Simulation summary

formula, symmetry, method, remark, result
ordered ZrS1.25Se0.75, "Pm, #6", r2SCAN+D3(BJ), -, softest optical mode frequency at q = 0 (negative if unstable) 26.53 cm-1
CaMgPH, "P4/nmm, #129", r2SCAN meta-GGA, without LO-TO splitting, maximum zone-center phonon frequency (no LO-TO splitting) 932 cm-1